DFT results

Calculations on a surface Ru atom (bonded to 6 Al and 4 Ru, and to F and Si of the adsorbate; level with the adsorbate-free surface's top heavy atom) beside intact adsorbed SiF4 on bare RuAl(110) (coverage 1.00 per nm²) with PBEsol ΔSCF on r2SCAN+rVV10 geometries (remark: its lab check passed, but had no case like this; partly dissociated, with a bond stretched by over 18%; at best metastable, as a reacted form is lower) yield a core-level Ru 3d5/2 binding-energy shift (relative to the substrate's own line) of -0.08 eV.

Calculations on a Ru atom (in C5H5Ru; bonded to 5 C, and to 4 Mo of the surface) of the adsorbed product of the step RuCp2 → Ru(C5H5)* + C5H5* on pristine molybdenum (110) substrate (at a coverage of 0.89/nm²) with r2SCAN ΔSCF on r2SCAN+rVV10 geometries (remark: not checked against measurements; the product may have lower forms; less sure for a transition metal in a compound) yield a core-level Ru 3d5/2 binding-energy shift (relative to Ru bonded to 10 C in gaseous RuCp2, after adding the adsorbate-free surface's work function) of -1.56 eV, an initial-state part of the Ru 3d5/2 shift (relative to Ru bonded to 10 C in gaseous RuCp2, after adding the adsorbate-free surface's work function) of 1.51 eV and a final-state (screening) part of the Ru 3d5/2 shift (relative to Ru bonded to 10 C in gaseous RuCp2, after adding the adsorbate-free surface's work function) of -3.07 eV.

Calculations on a Ru atom (in a molecule with no bond to the surface; bonded to 7 C) of intact adsorbed tricarbonyl(1,3-cyclohexadiene)ruthenium on amorphous SiO2 with 4.1 OH groups/nm² (at a coverage of 0.69/nm²) with PBEsol ΔSCF on r2SCAN+rVV10 geometries (remark: not checked against measurements; one small patch, and a learned potential made the glass; the surface is metastable, as it has a lower form; less sure for a transition metal in a compound) yield a core-level Ru 3d5/2 binding-energy shift (relative to Ru bonded to 7 C in gaseous Ru(chd)(CO)3) of -0.33 eV.

With r2SCAN ΔSCF on r2SCAN+rVV10 geometries, we obtain for a Ru atom (in C5H5Ru; bonded to 5 C, and to 3 O of the surface) of the adsorbed product of the step O-H* + RuCp2 → O-Ru(C5H5)* + CpH on (0001)-oriented α-Al2O3 with its surface hydroxylated to 15.3 bridging OH per nm² (at a coverage of 0.73/nm²) (remark: not checked against measurements; the product may have lower forms; less sure for a transition metal in a compound) a core-level Ru 3d5/2 binding-energy shift (relative to Ru bonded to 10 C in gaseous RuCp2) of -1.30 eV, an initial-state part of the Ru 3d5/2 shift (relative to Ru bonded to 10 C in gaseous RuCp2) of -0.77 eV and a final-state (screening) part of the Ru 3d5/2 shift (relative to Ru bonded to 10 C in gaseous RuCp2) of -0.53 eV.

With RPBE ΔSCF on r2SCAN+rVV10 geometries, we obtain for a Ru atom (in C14H17Ru; bonded to 10 C) of the adsorbed product of the step Ru(EtCp)2 → C14H17Ru* + H* (Ru(EtCp)2 dissociates at a C-H bond of an ethyl's CH3) on Ir(111), with a quarter layer of O in fcc hollows (2×2) (coverage 0.98 per nm²) (remark: not checked against measurements; the product may have lower forms; less sure for a transition metal in a compound) a core-level Ru 3d5/2 binding-energy shift (relative to Ru bonded to 10 C in gaseous Ru(EtCp)2, after adding the adsorbate-free surface's work function) of -0.03 eV.

Calculations on a Ru atom (in C9H9O3Ru; bonded to 7 C) of the adsorbed product of the step Ru(dmbd)(CO)3 → C9H9O3Ru* + H* (Ru(dmbd)(CO)3 dissociates at a C-H bond of one of the diene's methyls; dmbd = 2,3-dimethylbutadiene) on Ru(0001), with a quarter layer of O in hcp hollows (2×2) (coverage 0.99 per nm²) with RPBE ΔSCF on r2SCAN+rVV10 geometries (remark: not checked against measurements; the product may have lower forms; less sure for a transition metal in a compound) yield a core-level Ru 3d5/2 binding-energy shift (relative to Ru bonded to 7 C in gaseous Ru(dmbd)(CO)3, after adding the adsorbate-free surface's work function) of -1.34 eV.

With PBEsol ΔSCF on r2SCAN+rVV10 geometries, we obtain for a Ru atom (in C10H10Ru; bonded to H and 9 C, and to Si of the surface) of reacted RuCp2 (rearranged) on clean NiSi(010) (Pnma setting, b the shortest axis) (at a coverage of 0.89/nm²) (remark: not checked against measurements; the thin slab distorts; the surface is metastable, as it has a lower form; other products may be lower; less sure for a transition metal in a compound) a core-level Ru 3d5/2 binding-energy shift (relative to Ru bonded to 10 C in gaseous RuCp2, after adding the adsorbate-free surface's work function) of -0.09 eV.

Calculations on a Ru atom (bonded to 9 C, and to Si of the surface) of intact adsorbed RuCp2 on bare Si(100), with buckled dimers (p(2×2)) (coverage 0.85 per nm²) with PBEsol ΔSCF on r2SCAN+rVV10 geometries (remark: not checked against measurements; partly dissociated, with a bond stretched by over 18%; less sure for a transition metal in a compound) yield a core-level Ru 3d5/2 binding-energy shift (relative to Ru bonded to 10 C in gaseous RuCp2) of -0.09 eV.

With r2SCAN ΔSCF on r2SCAN+rVV10 geometries, we obtain for a Ru atom (in C5H5Ru; bonded to 5 C, and to N of the surface) of the adsorbed product of the step RuCp2 → Ru(C5H5)* + C5H5* on clean TiN(100) surface (at a coverage of 0.86/nm²) (remark: not checked against measurements; the product may have lower forms; less sure for a transition metal in a compound) a core-level Ru 3d5/2 binding-energy shift (relative to Ru bonded to 10 C in gaseous RuCp2, after adding the adsorbate-free surface's work function) of -3.47 eV, an initial-state part of the Ru 3d5/2 shift (relative to Ru bonded to 10 C in gaseous RuCp2, after adding the adsorbate-free surface's work function) of -0.42 eV and a final-state (screening) part of the Ru 3d5/2 shift (relative to Ru bonded to 10 C in gaseous RuCp2, after adding the adsorbate-free surface's work function) of -3.05 eV.

Calculations on a surface Ru atom (bonded to 5 O; 1.4 Å below the surface's top heavy atom; one of 6 alike) of clean RuO2(110) surface with RPBE ΔSCF on r2SCAN+rVV10 geometries yield a core-level Ru 3d5/2 binding-energy shift (relative to the substrate's own line) of -0.29 eV.